* an O vacancy with added H near the interface of amorphous HfO2 on monolayer WSe2, 2.0 Å into the amorphous HfO2 from interface 1: HSE06+D3(BJ) (remark: one site in one model; the defect moves or rebonds away from this site; includes a wider rearrangement of the stack; a lower structure may be missing; the passivant doesn't stay bonded at the defect; a nearby site is lower; a lower state of another sort isn't counted; an unsure charge correction; not checked against measurements) binding energy (positive if bound) relative to interstitial H 5.3 Å into the amorphous HfO2 (Fermi level at the VBM of monolayer WSe2) 0.47 eV